DFT results

| Crystal | Symmetry | Method | Result | observed |
|---|---|---|---|---|
| Zr$_{5}$Se$_{8}$ | Cm, no. 8 | r2SCAN+rVV10 | V/N 24 Å3/atom | - |
| C15 NbCo$_{2}$ | Fd$\bar{3}$m, no. 227 | DFT-r2SCAN | formation enthalpy -0.1 eV/atom | formation enthalpy = -13.7 kcal/mol (298 K) |
| Sr$_{2}$CdTeO$_{6}$ | C2/m, no. 12 | DFT-r2SCAN | V/N 14 Å3/atom | - |
| Y$_{2}$GaAs | Cmcm, no. 63 | DFT-r2SCAN | B$_{0}$ 75 GPa | - |
| NaCaFe2Si4O12 | P1 | r2SCAN+U | formation enthalpy -2.8 eV/atom | - |
| PbSiF6 | R-3 | DFT-r2SCAN | V/N 14 Å3/atom | - |
| MgHgCd$_{2}$Se$_{4}$ | I$\bar{4}$2m, no. 121 | r2SCAN+rVV10 | formation enthalpy -0.8 eV/atom | - |
| CsSc(SeO4)2 | P-3 | r2SCAN+rVV10 | formation enthalpy -1.7 eV/atom | - |
| chalcopyrite LiInTe$_{2}$ | - | G₀W₀@HSE06 with spin-orbit coupling | signed inversion gap at the G0W0 level (negative when bands are inverted) 2.57 eV; energy margin of the topological classification (G0W0) 2.57 eV | - |
| vasilite (Pd$_{16}$S$_{7}$) | - | DFT-r2SCAN | computed band gap E$_{g}$ 0.0 eV | band gap = 0 eV (cubic, a metal, no gap) |
| GeTe2 | Ibam | rev-vdW-DF2 | V/N 33 Å3/atom | - |
| TiSn2 | Fddd | DFT-r2SCAN | crystal density 7.04 g/cm³; energy above the convex hull of competing phases 42 meV atom⁻¹; crystal binding energy relative to isolated atoms 3.95 eV/atom; electronic density of states at the Fermi level N(E$_{F}$) 0.67 per eV per atom | - |